{"formula": "BaSrAuP", "sg": "F-43m", "xc": "WC", "reciprocal of the direction-averaged inverse hole effective mass [m₀]": 0.254}
{"formula": "tetragonal zircon BiVO4", "sg": "I41/amd", "xc": "PBEsol0", "calculated band gap [eV]": 4.39}
{"formula": "TiTaNbAl", "sg": "F-43m", "xc": "r²SCAN", "c44 [GPa]": 68.27, "Voigt-Reuss-Hill Poisson ratio ν_VRH": 0.353, "longitudinal sound speed in the polycrystalline material [km/s]": 5.202, "transverse wave speed cT in a polycrystalline solid [km/s]": 2.479, "Debye temperature ΘD from the average sound velocity [K]": 322.4}
{"formula": "AgIn3As2S2", "sg": "P-4m2", "case": "at 3 GPa", "xc": "rSCAN", "cell volume per atom [A^3/atom]": 25.2}